Simulation summary

When N at the O position in MnRhAsO [P4/nmm] (1 in 8) is calculated with r²SCAN, the electronic density of states near the Fermi level (within about 0.4 eV) is 0.238 states/eV per atom, the total magnetization of the cell is 0.003 μ_B and the largest on-site spin moment is 3.992 μ_B.
We ran DFT-LDA on TaWSSe3 [P-3m1] and found that its electronic density of states near the Fermi level (within about 0.4 eV) is 0.349 states/eV per atom.
When CuInSn2 [P4/mmm] is calculated with DFT-LDA, the electronic density of states near the Fermi level (within about 0.4 eV) is 0.409 states/eV per atom.
We ran GGA-PBEsol on a neutral native Ag interstitial in Rb2PdAgF6 [I4/mmm] (30-atom cell) and found that its electronic density of states near the Fermi level (within about 0.4 eV) is 0.222 states/eV per atom.
When AuGeAs2 [I-42d] is calculated with HSE, the electronic density of states near the Fermi level (within about 0.4 eV) is 0.355 states/eV per atom.
When a neutral missing Hf atom in Hf2IrAl3 [R-3m] (24-atom cell) is calculated with r²SCAN, the electronic density of states near the Fermi level (within about 0.4 eV) is 0.596 states/eV per atom.
When Hf at the Zr position in Zr2N2Te [P-3m1] (1 in 12) is calculated with BEEF-vdW, the electronic density of states near the Fermi level (within about 0.4 eV) is 0.122 states/eV per atom.
When Hg at the Au position in Au2Cu [I4/mmm] (1 in 18) is calculated with HSEsol, the electronic density of states near the Fermi level (within about 0.4 eV) is 0.215 states/eV per atom.
When Ru at the Fe position in FeCo3Ni [R3m] (1 in 7) is calculated with SOGGA, the electronic density of states near the Fermi level (within about 0.4 eV) is 1.239 states/eV per atom, the electron spin polarization in an energy window around EF is -40.52 %, the total magnetization of the cell is 51.52 μ_B and the largest on-site spin moment is 2.183 μ_B.
When a neutral native C interstitial in Ta7WC4 [Pm] (24-atom cell) is calculated with HSE, the electronic density of states near the Fermi level (within about 0.4 eV) is 0.271 states/eV per atom.
We ran r²SCAN on Hf3TiIr12 [P4/mmm] and found that its electronic density of states near the Fermi level (within about 0.4 eV) is 0.707 states/eV per atom.
We ran GGA-PBEsol on Nb at the Mo position in D019 MoCo3 [P63/mmc] (1 in 6) and found that its electronic density of states near the Fermi level (within about 0.4 eV) is 0.902 states/eV per atom, its electron spin polarization in an energy window around EF is -2.35 %, its total magnetization of the cell is 4.196 μ_B and its largest on-site spin moment is 0.314 μ_B.
We ran BEEF-vdW on Ta at the Hf position in HfMoGa6 [P4/mmm] (1 in 4) and found that its electronic density of states near the Fermi level (within about 0.4 eV) is 0.424 states/eV per atom.
When TaVIrCo2 [Cmmm] is calculated with rSCAN, the electronic density of states near the Fermi level (within about 0.4 eV) is 0.870 states/eV per atom.
We ran DFT-LDA on Fe substituting for Co in NbCoAl5 [P4/mmm] (1 in 4) and found that its electronic density of states near the Fermi level (within about 0.4 eV) is 0.499 states/eV per atom.
When Ru2IrCo3 [Amm2] is calculated with r²SCAN, the electronic density of states near the Fermi level (within about 0.4 eV) is 1.153 states/eV per atom, the electron spin polarization in an energy window around EF is 3.76 % and the largest on-site spin moment is 1.892 μ_B.
We ran GGA-PBEsol on Al at the Si position in BaIr4Si4 [I4/m] (1 in 12) and found that its electronic density of states near the Fermi level (within about 0.4 eV) is 0.288 states/eV per atom.
When Sr5Ga9 [C2/m] is calculated with r2SCAN-L, the electronic density of states near the Fermi level (within about 0.4 eV) is 0.360 states/eV per atom.
We ran optPBE-vdW on CrIr2 [P-62m] and found that its electronic density of states near the Fermi level (within about 0.4 eV) is 0.978 states/eV per atom.
When Cl at the Se position in VSnS3Se [Ima2] (25% Cl) is calculated with TM, the electronic density of states near the Fermi level (within about 0.4 eV) is 0.406 states/eV per atom, the electron spin polarization in an energy window around EF is 75.44 %, the total magnetization of the cell is 4.958 μ_B and the largest on-site spin moment is 1.418 μ_B.
We ran r²SCAN on Mn substituting for Pt in L10 CoPt [P4/mmm] (1 in 16) and found that its electronic density of states near the Fermi level (within about 0.4 eV) is 0.844 states/eV per atom, its electron spin polarization in an energy window around EF is -63.71 %, its total magnetization of the cell is 41.88 μ_B and its largest on-site spin moment is 3.695 μ_B.
We ran OFR2 on Au at the Ag position in Ca2Ni3AgSb4 [P-4m2] (1 in 4) and found that its electronic density of states near the Fermi level (within about 0.4 eV) is 0.481 states/eV per atom.
We ran r²SCAN on SrTa3O6 [R3m] and found that its electronic density of states near the Fermi level (within about 0.4 eV) is 0.388 states/eV per atom.
When a neutral missing Pb atom in Zr5Pb3Te [P63/mcm] (36-atom cell) is calculated with HSE, the electronic density of states near the Fermi level (within about 0.4 eV) is 0.469 states/eV per atom.
When ZrPt12In3 [P4/mmm] is calculated with SOGGA, the electronic density of states near the Fermi level (within about 0.4 eV) is 0.565 states/eV per atom.
We ran GGA-PBEsol on Al at the Ni position in MnFeCoNi [I-4m2] (20% Al) (remark: doubtful) and found that its electronic density of states near the Fermi level (within about 0.4 eV) is 1.280 states/eV per atom, its electron spin polarization in an energy window around EF is 12.29 %, its total magnetization of the cell is 19.07 μ_B and its largest on-site spin moment is 2.183 μ_B.
We ran HSE on Sr3FeCu2O9 [P-3] and found that its electronic density of states near the Fermi level (within about 0.4 eV) is 0.292 states/eV per atom, its electron spin polarization in an energy window around EF is 15.29 % and its largest on-site spin moment is 3.072 μ_B.
When Fe at the Co position in TiCo [Pm-3m] (1 in 16) is calculated with GGA-PBEsol, the electronic density of states near the Fermi level (within about 0.4 eV) is 1.073 states/eV per atom, the electron spin polarization in an energy window around EF is 14.75 %, the total magnetization of the cell is 11.38 μ_B and the largest on-site spin moment is 0.924 μ_B.
When a neutral missing La atom in La2Co2Si [R-3m] (35-atom cell) is calculated with HSE, the electronic density of states near the Fermi level (within about 0.4 eV) is 0.760 states/eV per atom.
We ran r²SCAN on In2Al4N3P3 [P1] and found that its electronic density of states near the Fermi level (within about 0.4 eV) is 0.084 states/eV per atom.
We ran r²SCAN on Nb5Co6Pt [Immm] and found that its electronic density of states near the Fermi level (within about 0.4 eV) is 1.028 states/eV per atom.
We ran GGA-PBEsol on B substituting for Te in rock-salt GaTe [Fm-3m] (6.25% B) and found that its electronic density of states near the Fermi level (within about 0.4 eV) is 0.353 states/eV per atom.